| Compound | Space group | System | Functional | Remark | Average nearest-neighbor distance [Å] | Film thickness measured between the outermost atomic centers [Å] | Separation of the closest pair of atoms [Å] |
|---|---|---|---|---|---|---|---|
| Sn4GeS3Te2 | R3m | (010) surface, 8.3 Å film | DFT-PBEsol | - | 2.669 | 6.798 | 2.398 |
| monoclinic BeZnSTe | Cm | (010) face, 7.7 Å film | DFT-PBEsol | - | 2.214 | 6.628 | 2.032 |
| Mn3FeTe4 | P-3m1 | (10-10) surface, 7.1 Å film | DFT-PBEsol | - | 2.613 | 5.989 | 2.440 |
| monoclinic Li2ScBiS4 | C2/m | (010) face, 7.6 Å film | DFT-PBE | - | 2.434 | 5.979 | 2.366 |
| rhombohedral B2AsSb | R3m | (11-20) face, 7.0 Å film | DFT (LDA) | - | 2.064 | 5.958 | 2.005 |
| C40 CrSi2 | P6222 | (0001) surface, 6.4 Å film | DFT-PBE | doubtful | 2.421 | 4.362 | 2.347 |
| fluorite cadmium fluoride | Fm-3m | (110) face, 21.0 Å film | DFT-PBEsol | - | 2.306 | 19.11 | 2.244 |
| rhombohedral GaAlO3 | R-3 | (0001) face, 4.4 Å film | DFT-PBEsol | - | 1.807 | 2.759 | 1.785 |
| orthorhombic PdNiGeSi | Pmn21 | (100) face, 3.5 Å film | DFT-PBE | - | 2.270 | 2.267 | 2.188 |
| orthorhombic palladium monogermanide | - | (001) face, 12.4 Å film | DFT-PBEsol | - | 2.485 | 11.27 | 2.470 |
| cubic yttrium platinum antimonide (YPtSb) | F-43m | (110) face, 6.9 Å film | DFT-PBEsol | - | 2.749 | 4.888 | 2.684 |
| L12 PdCu3 | - | (111) face, 4.2 Å film | DFT-PBEsol | - | 2.536 | 2.072 | 2.528 |